Calculated properties

At the rev-vdW-DF2 level, a vacancy of Te beside a vacancy of Te across the layer in free-standing monolayer 2H-MoTe2 (remark: not checked against measurements) shows a neutral-state formation energy with the Te chemical potential set to elemental solid Te of 3.96 eV, a formation energy in charge state 0 with the chemical potentials at the Mo-rich limit of 3.42 eV and a formation energy in charge state 0 with the chemical potentials at the Te-rich limit of 3.96 eV.